Q: What does LAK on r2SCAN geometries give for cubic ZnS (F-43m) doped with In on 3.12% of the Zn sites (8.0×10²⁰ cm⁻³) (neutral dopants arranged periodically, fixed undoped r2SCAN cell, without spin-orbit interaction) (remark: not checked against measurements)?
A: The M_tot per dopant is 1 Bohr magnetons, the spin magnetic moment at the In site is 0.30 Bohr magnetons and the magnetic moment on the ligands of In is 0.40 Bohr magnetons.

Task: estimate the r2SCAN ΔSCF result for a W atom (bonded to 1 H at 1.87 Å and 10 W at 2.61 to 3.27 Å; bonded to the added H; in the electrode's outer plane) at H on O's site (1.8 Å into the monoclinic HfO2(010) from the electrode's outer plane) in a stack of monoclinic HfO₂(010) film with W(110) top and bottom electrodes and 5.6 × 10¹⁴ cm⁻² of extra oxygen (remark: atoms' shifts narrowly missed their lab check; one small model of the interface; includes a wider rearrangement of the stack).
Answer: change in the same atom's W 4f binding energy on introducing the defect -0.48 eV

Q: What does LAK on r2SCAN geometries give for an O atom (bonded to 2 Ga and 1 Zn; 2.31 Å from the defect) at interstitial H (charge +1; as a hydroxyl; nearest metals Ga at 2.3 Å, Zn at 2.6 Å, Zn at 2.6 Å, Ga at 3.1 Å and Zn at 3.1 Å) in amorphous gallium-zinc oxide (2:1 Ga:Zn) (remark: such values missed their lab check; a learned potential made the glass)?
A: The nuclear quadrupole coupling constant C_Q of ¹⁷O is 3.92 MHz.

Task: estimate the LAK on r2SCAN geometries result for an In atom (bonded to 6 O; 2.64 Å from the defect) at interstitial H (charge +1; as a hydroxyl; nearest metals Zn at 2.5 Å, In at 2.6 Å, In at 2.7 Å, Zn at 2.9 Å and In at 3.1 Å) in amorphous In-Ga-Zn oxide (In:Ga:Zn = 2:1:2) (remark: such values missed their lab check, which had only other elements; a learned potential made the glass).
Answer: ¹¹⁵In quadrupole coupling C_Q (eQV_zz/h) 91 MHz

Q: What does transition-state theory on r2SCAN+rVV10 give for the etch step (*N)(*O)2SiF + HF(g) → (*N)(*O)SiF2 + *OH (HF breaking the Si-O back bond, with a neighbouring group of the surface as the proton's relay) on a-Si₂N₂O (1.7 NH₂ nm⁻², 3.4 OH nm⁻², 3.4 NH nm⁻²) (at the reacting Si, whose initial neighbours F, O, O and N sit at 1.59, 1.62, 1.62 and 1.70 Å, with cleavage of the 1.62 Å bond, lateral cell area 1.18 nm²) (remark: this method missed its lab check on barriers; its edge-sharing tetrahedra may be unusually reactive; one patch of a glass that a learned potential made; one site of one small amorphous model; the saddle may be that of another motion; the surface is metastable, as it has a lower form)?
A: The base-10 logarithm of the reaction rate in s⁻¹ per unoccupied site, starting from the gaseous reactant at 1 Torr and 250 °C is -8.0, the base-10 logarithm of the reaction rate in s⁻¹ per unoccupied site, starting from the gaseous reactant at 1 Torr and 600 °C is -3.6, the decadic logarithm of the barrier-crossing rate constant in s⁻¹ from the adsorbed state at 25 °C is -19.4, the decadic logarithm of the barrier-crossing rate constant in s⁻¹ from the adsorbed state at 250 °C is -5.5 and the decadic logarithm of the barrier-crossing rate constant in s⁻¹ from the adsorbed state at 600 °C is 1.9.

Q: What does r²SCAN give for a Be-for-Sc substitution (BeSc) in cubic Sc₂O₃ in Ia3̄, No. 206 (Wyckoff 24d, CN = 6 (O), d_avg = 2.12 Å)?
A: The minimum Be–O interatomic distance in charge state +3 is 1.60 Å, the Be dopant offset from the lattice site at q = +3 is 0.83 Å, the minimum Be–O interatomic distance in charge state +2 is 1.62 Å, the Be dopant offset from the lattice site at q = +2 is 0.72 Å, the minimum Be–O interatomic distance in charge state +1 is 1.64 Å and the Be dopant offset from the lattice site at q = +1 is 0.66 Å.

Q: What does rev-vdW-DF2 give for SiH3(NMe2) adsorbed on Pt(111), with a quarter layer of O in fcc hollows (2×2) (associative (non-dissociative) adsorption at 0.94 nm⁻²) (remark: not checked against measurements; at best metastable, as a reacted form is lower in r2SCAN+rVV10)?
A: The adsorption energy E_ads (negative = exothermic) is -1.00 eV.

Task: estimate the r²SCAN result for Ta occupying an interfacial Si site in the coincidence-matched Si-terminated CoSi₂(111)/β-Si₃N₄(0001) heterostructure (solute on an Si site 2.3 Å from the interface, one per 0.49 nm², 4:1 cell match, 0° rotation, Si₃N₄ strain -1.2% and -1.2%) (remark: not checked against measurements; an idealized interface, with no sites tried inside the Si3N4; depends on the coverage, as the cell is narrow).
Answer: segregation energy E_seg (zero: solute substituting in bulk CoSi₂, negative: bound) -0.03 eV

Task: estimate the RPBE result for a fluorine adatom on rhodium (100) (remark: not checked against measurements).
Answer: energy of adsorption from the free atom (negative for stable adsorption) -3.554 eV

Task: estimate the rev-vdW-DF2 result for outward diffusion of O at the Si/Ti-terminated C54-TiSi2(131) surface (axes a < b < c, the most weakly bound atom of an adsorbed layer of 9.5 O atoms/nm² (7 per cell), with the others left on the surface, from its most stable site 2.15 to 4.3 Å deep to that up to 2.15 Å deep) (remark: not checked against measurements; a lower route may have been missed; not the effective barrier, as the route passes a lower minimum that would trap the atom).
Answer: ETS − EIS without zero-point energy 0.47 eV

Task: estimate the ωB97X-D3(BJ) result for the gas-phase silylation Ni(Me-amd)2 + SiH4 → Ni(Me-amd)(SiH3) + HMe-amd (HMe-amd: N,N'-dimethylacetamidine, Me-amd: N,N'-dimethylacetamidinate).
Answer: entropy of activation at 298 K and 1 bar relative to the separated reactants on the triplet path -115.9 J/(mol K) and zero-point vibrational energy (ZPVE) contribution to the enthalpy of activation from the isolated reactants on the triplet surface -3.3 kJ mol⁻¹

Q: What does G0W0@ωB97X-D3(BJ)//ωB97X-D3(BJ) give for gaseous IrO2 (name: iridium dioxide) (remark: not checked against measurements)?
A: The binding energy of occupied level 1, counted from the highest, with levels of like energy grouped is 10.8 eV, the binding energy of occupied level 2, counted from the highest, with levels of like energy grouped is 11.2 eV, the binding energy of occupied level 3, counted from the highest, with levels of like energy grouped is 11.9 eV, the binding energy of occupied level 4, counted from the highest, with levels of like energy grouped is 12.6 eV, the binding energy of occupied level 5, counted from the highest, with levels of like energy grouped is 12.8 eV and the binding energy of occupied level 6, counted from the highest, with levels of like energy grouped is 15.7 eV.

Task: estimate the rev-vdW-DF2 result for the reaction (CH3)2NNH2* → N(CH3)2* + NH2* on Ir(111) precovered with 1.9 (MeCp) per nm² (1.61 nm² cell) (remark: this method missed its lab check on clean surfaces' barriers).
Answer: barrier height from the adsorbed reactant to the transition state 0.26 eV

Task: estimate the HSE result for Ca on Al's site next to interstitial Cu in alpha-Al2O3 in R-3c (charge -1, spin 1/2, about C3 symmetry, nucleus: O with 3 Al at 1.78 to 1.85 Å and 1 Ca at 2.47 Å, 1.78 Å from the atom with the most spin, mean of 3 alike) (remark: this charge is never the stable one).
Answer: p-orbital spin population in the atom's PAW sphere 0.013 electrons

Task: estimate the RPBE on r2SCAN geometries result for Ga solute in titanium nitride (Ti₂N) in P4₂/mnm, No. 136 (chemical-potential range limited by precipitation of the pure elements or by vacancies forming spontaneously, without other compounds as competing phases) (remark: the same calculation in r2SCAN missed its lab check; this route is in doubt).
Answer: activation energy for Ti-vacancy-mediated diffusion at equilibrium under Ti-rich conditions, referenced to the most stable site 5.72 eV and equilibrium activation energy for diffusion by the Ti vacancy mechanism, relative to its most stable site (N-rich limit) 3.45 eV

Q: What does transition-state theory with Eckart tunneling on ωB97M-V//ωB97X-D3(BJ) give for TaCl₅ + HBr → TaBrCl₄ + HCl (gas-phase protonolysis) (remark: this method missed its lab check on rates)?
A: The log10 of the bimolecular rate constant in cm³/(molecule·s) at 100 °C (high-pressure limit) is -16.3, the log10 of the bimolecular rate constant in cm³/(molecule·s) at 200 °C (high-pressure limit) is -15.6, the log10 of the bimolecular rate constant in cm³/(molecule·s) at 300 °C (high-pressure limit) is -15.2 and the log10 of the bimolecular rate constant in cm³/(molecule·s) at 400 °C (high-pressure limit) is -14.8.

Q: What does r²SCAN give for wurtzite AlN with Sr on 8.33% of the cation sites and Ge on 8.33% of the cation sites (stress-free, one quasi-random Al40Sr4Ge4N48 cell, lowest unconstrained path found for polarization reversal in 48 formula units) (remark: not checked against measurements)?
A: The ferroelectric switching barrier is 77.4 meV per formula unit.

Q: What does ωB97X-D3(BJ) give for the gas-phase protolysis Ti(N(CH3)2)2Cl2 + CH3OH → Ti(N(CH3)2)2(CH3O)Cl + HCl?
A: The singlet TS entropy relative to isolated reactants (T = 298 K, p = 1 bar) is -167.8 J/(mol K) and the zero-point energy correction to the activation enthalpy from separated reactants (singlet pathway) is -9.8 kJ mol⁻¹.

Q: What does ωB97M-V/SMD//B3LYP-D4 give for cleavage of the Ge–O bond of GeF₃–OSi(OH)₃, a molecular model of germanium silicate, by HF together with H₃O⁺ in water (associative reaction path, 1 M etchant as a preformed complex, 3 added explicit waters) (remark: this method missed its lab check; no saddle was found, so a constrained structure stands in for it)?
A: The ΔG at 25 °C from the separated reactants to the first transition state (Ge–F bond formation with hydrogen transfer) is 28.7 kJ mol⁻¹.

Task: estimate the DD-RSH-CAM result for Ca on Mg's site in MgZnSe2 in P-4m2 (an ordered alloy).
Answer: minimum Ca–Se interatomic distance in charge state +2 2.76 Å, Ca dopant offset from the lattice site at q = +2 1.92 Å, minimum Ca–Se interatomic distance in charge state 0 2.72 Å and Ca dopant offset from the lattice site at q = 0 0.01 Å

Q: What does PBEsol ΔSCF on HSE06 geometries give for a Ga atom (bonded to 4 O at 1.85 to 1.93 Å; 2.3 Å from the defect's centre; 1.1 Å into the amorphous InGa3Zn2O8 from the interface) at an O vacancy with added 2 H (charge +4; 0.4 Å into the amorphous Al2O3 from the interface) in a stack of a-Al₂O₃/a-InGa₃Zn₂O₈ stack (remark: atoms' shifts narrowly missed their lab check; one small model of the interface; includes a wider rearrangement of the stack; an unsure alignment; the passivant doesn't stay bonded at the defect)?
A: The change in the same atom's Ga 2p binding energy on introducing the defect is 0.61 eV, the Ga 2p binding-energy shift excluding final-state screening, vs. the same atom with no defect is 0.68 eV and the ΔEB^final(Ga 2p), screening term only, vs. the same atom without the defect is -0.07 eV.

Task: estimate the r2SCAN on HSE06 geometries result for a Ta-for-Hf substitution neighboring a Zr-for-Hf substitution (TaHf–ZrHf) in polar orthorhombic HfO₂ in Pca2₁, No. 29 (charge 0, spin 1/2, about C1 symmetry, nucleus: Hf with 7 O at 2.04 to 2.24 Å, 3.5 Å from the atom with the most spin) (remark: hardly checked against measurements for such a metal; the electron may be partly the host's own; the isotropic part lacks core polarization).
Answer: isotropic hyperfine coupling constant of ¹⁷⁷Hf 8.49 MHz and axial part (A∥ − A_iso)/2 of the ¹⁷⁷Hf hyperfine tensor 0.24 MHz

Task: estimate the LAK ΔSCF on r2SCAN geometries result for an In atom (neighbours O at 2.06, 2.18 and 2.18 Å; H at 1.71 Å; nearest metal In at 3.39 Å; 1.71 Å from the defect) at interstitial H (charge -1; as H on metal; nearest metals In at 1.7 Å, In at 2.5 Å, In at 3.1 Å, In at 3.3 Å and In at 3.4 Å) in amorphous indium-zinc oxide (5:1 In:Zn) (remark: not checked against measurements; a learned potential made the glass; usually not the lowest form at this charge; includes a lasting rearrangement of the glass; without the cell's charged background, about 0.2 eV higher per unit of positive charge).
Answer: XPS chemical shift ΔEb of the In 3d level relative to its mean in the defect-free film -0.06 eV

Q: What does HSE06 on r2SCAN+rVV10 geometries give for rock salt GaN with As on 2.08% of the anion sites (no applied stress or strain, modeled with a Ga₄₈N₄₇As cell) (remark: this method missed its lab check)?
A: The computed electronic band gap (counting any defect levels) is 1.24 eV.